Task: estimate the DFT-PBEsol result for ScTaN2O (Pmc21).
Answer: frequency of the lowest Γ-point optical mode (negative values denote imaginary frequencies) 80.24 cm⁻¹, direction-averaged optical dielectric constant 8.933 and zero-frequency electronic refractive index (directional average) 2.989